monoclinic Ti$_{3}$O$_{3}$N$_{2}$ (space group Cm, no. 8), mobile holes (h⁺)
functional: HSE06 + SOC
900 K Seebeck coefficient when doped to 1e+18 carriers per cubic centimeter: 817 uV/K
900 K Seebeck coefficient when doped to 1e+19 carriers per cubic centimeter: 619 uV/K
900 K Seebeck coefficient when doped to 1e+20 carriers per cubic centimeter: 422 uV/K
900 K Seebeck coefficient when doped to 1e+21 carriers per cubic centimeter: 235 uV/K

SiS2-type beryllium bromide, free carriers (electrons)
functional: HSE06 + SOC
900 K Seebeck coefficient when doped to 1e+18 carriers per cubic centimeter: -625 uV/K
900 K Seebeck coefficient when doped to 1e+19 carriers per cubic centimeter: -428 uV/K
900 K Seebeck coefficient when doped to 1e+20 carriers per cubic centimeter: -244 uV/K
900 K Seebeck coefficient when doped to 1e+21 carriers per cubic centimeter: -112 uV/K

Al2CTe (space group I-42d)
functional: r²SCAN
square of the largest thickness-shear coupling factor k: 0.5 %
largest effective transverse piezoelectric coefficient of a clamped film: 0.28 C m⁻²
energy-harvesting figure of merit FOM_max: 0.9 GPa

orthorhombic CaGaAs (space group Pnma, no. 62)
functional: r²SCAN
remark: has imaginary modes; without LO-TO splitting
highest phonon wavenumber at q = 0 (without LO–TO splitting): 245 cm⁻¹

orthorhombic Pr$_{2}$Cu$_{2}$O$_{5}$ (space group Pbam, no. 55), T = 300 K
functional: r²SCAN
a-axis κ$_{ph}$ within one 100 nm crystallite: 1.9 W m⁻¹ K⁻¹
grain-interior phonon thermal conductivity parallel to b at 100 nm grain size: 1.8 W m⁻¹ K⁻¹
intragranular κ$_{lat}$ along the c axis (grain size 100 nm): 3.3 W m⁻¹ K⁻¹

α'-strontium orthosilicate (space group Pnma, no. 62), XPS O 1s signal
functional: HSE06
VBM-referenced binding energy (BE): 526.85 eV

monoclinic TaVO$_{4}$ (space group C2/m, no. 12), T = 300 K
functional: r2SCAN+U
cubic anharmonicity of the forces at classical thermal amplitudes as a percentage of the harmonic term: 15
100 × τ$_{4ph}$⁻¹/τ$_{total}$⁻¹ for heat-carrying modes: 4
100 × κ$_{C}$/(κ$_{P}$ + κ$_{C}$): 2

triclinic cadmium pyroborate (Cd$_{2}$B$_{2}$O$_{5}$) (space group P-1, no. 2), mobile holes (h⁺)
functional: r2SCAN + SOC
remark: The holes are so heavy that they may hop rather than move in bands, which the calculation assumes
900 K Seebeck coefficient when doped to 1e+18 carriers per cubic centimeter: 860 uV/K
900 K Seebeck coefficient when doped to 1e+19 carriers per cubic centimeter: 662 uV/K
900 K Seebeck coefficient when doped to 1e+20 carriers per cubic centimeter: 463 uV/K
900 K Seebeck coefficient when doped to 1e+21 carriers per cubic centimeter: 267 uV/K

BeGeAsP (space group I212121)
functional: r²SCAN
slope of the VB edge energy vs. temperature at room temperature in a fixed cell: 0.11 meV/K
fixed-lattice zero-point renormalisation of the valence band edge: 30 meV
VB edge energy shift ΔE$_{v}$ at room temperature excluding lattice expansion: 50 meV

trigonal Ca$_{3}$SeS$_{2}$ (space group P-3m1, no. 164), mobile holes (h⁺)
functional: r2SCAN + SOC
600 K Seebeck coefficient when doped to 1e+18 carriers per cubic centimeter: 584 uV/K
600 K Seebeck coefficient when doped to 1e+19 carriers per cubic centimeter: 388 uV/K
600 K Seebeck coefficient when doped to 1e+20 carriers per cubic centimeter: 210 uV/K
600 K Seebeck coefficient when doped to 1e+21 carriers per cubic centimeter: 82 uV/K

CaNi(CO3)2 (space group R-3), at 300 K
functional: r2SCAN+U
a-axis κ$_{ph}$ within one 100 nm crystallite: 5.4 W m⁻¹ K⁻¹
grain-interior phonon thermal conductivity parallel to b at 100 nm grain size: 5.4 W m⁻¹ K⁻¹
intragranular κ$_{lat}$ along the c axis (grain size 100 nm): 4.1 W m⁻¹ K⁻¹

cubic V$_{3}$Rh (space group Pm-3n, no. 223)
functional: r²SCAN
phonon energy ħω below which 50% of the resistivity ρ(77 K) arises: 22 meV

double perovskite Ba2ScNbO6 (space group Fm-3m)
functional: r²SCAN
root-mean-square displacement of Ba along one axis at 298 K: 0.077 Å
root-mean-square displacement of Sc along one axis at 298 K: 0.062 Å
root-mean-square displacement of Nb along one axis at 298 K: 0.054 Å
root-mean-square displacement of O along one axis at 298 K: 0.085 Å

zinc-blende MnSe (space group F-43m)
functional: r2SCAN and HSE06
second-order elastic constant C$_{11}$: 64.7 GPa
second-order elastic constant C$_{12}$: 45.9 GPa
second-order elastic constant C$_{44}$: 20.5 GPa

monoclinic Se$_{2}$O$_{2}$F$_{2}$ (space group C2, no. 5)
functional: r2SCAN+rVV10 and r2SCAN
electron Fröhlich coupling constant: 3.65
electron polaron stabilization energy: 155 meV
Fröhlich coupling constant α for holes: 2.75
polaron binding energy E$_{p}$ (holes): 118 meV
polaron-renormalised hole mass: 1.7 mₑ
average longitudinal optical (LO) phonon energy: 42 meV

monoclinic Ba$_{2}$MgGa$_{2}$As$_{4}$ (space group C2/m, no. 12), T = 300 K
functional: r2SCAN+rVV10
ω at 50% κ$_{ph}$ accumulation: 38 cm⁻¹
ω at 90% κ$_{ph}$ accumulation: 114 cm⁻¹

trigonal Hf$_{2}$N$_{2}$S (space group P-3m1, no. 164)
functional: HSE06 + SOC
undoped thermopower at 900 K with ∇T along a: -364 uV/K
thermoelectric power of the undoped crystal parallel to the c axis at 900 K: 391 uV/K

tetragonal iron thiogallate (FeGa$_{2}$S$_{4}$) (space group I-4, no. 82)
functional: r²SCAN
remark: has imaginary modes; without LO-TO splitting
highest phonon wavenumber at q = 0 (without LO–TO splitting): 355 cm⁻¹

trigonal silver aluminium selenide (AgAlSe$_{2}$) (space group P3m1, no. 156)
functional: r²SCAN
rms displacement of Ag along c at 298 K: 0.099 Å
root mean square atomic displacement (Ag, ⊥ c, 298 K): 0.375 Å
rms displacement of Al along c at 298 K: 0.129 Å
root mean square atomic displacement (Al, ⊥ c, 298 K): 0.107 Å
rms displacement of Se along c at 298 K: 0.105 Å
root mean square atomic displacement (Se, ⊥ c, 298 K): 0.096 Å

monoclinic InTa(PO$_{4}$)$_{2}$ (space group C2/m, no. 12), mobile holes (h⁺)
functional: HSE06 + SOC
300 K Seebeck coefficient when doped to 1e+18 carriers per cubic centimeter: 733 uV/K
300 K Seebeck coefficient when doped to 1e+19 carriers per cubic centimeter: 534 uV/K
300 K Seebeck coefficient when doped to 1e+20 carriers per cubic centimeter: 337 uV/K
300 K Seebeck coefficient when doped to 1e+21 carriers per cubic centimeter: 148 uV/K

LaSeF (space group P63/mmc), electrons
functional: r2SCAN + SOC
peak thermoelectric power factor per relaxation time at 900 K for a thermopower magnitude of 100 μV/K or more: 13 ×10¹⁰ W/(m K² s)

orthorhombic RbFe$_{2}$Se$_{3}$ (space group Cmcm, no. 63), T = 300 K
functional: r2SCAN+rVV10
ω at 50% κ$_{ph}$ accumulation: 45 cm⁻¹
ω at 90% κ$_{ph}$ accumulation: 189 cm⁻¹

Lu2MoO6 (space group C2/c)
functional: r²SCAN
remark: without LO-TO splitting
highest phonon wavenumber at q = 0 (without LO–TO splitting): 879 cm⁻¹

LuP3O9 (space group Cc)
functional: r²SCAN
remark: signs depend on the cell's orientation
linear electro-optic coefficient r$_{42}$: -0.81 pm/V
linear electro-optic coefficient r$_{23}$: -0.77 pm/V
linear electro-optic coefficient r$_{33}$: 0.35 pm/V
linear electro-optic coefficient r$_{11}$: -0.34 pm/V
linear electro-optic coefficient r$_{13}$: 0.32 pm/V
linear electro-optic coefficient r$_{21}$: -0.18 pm/V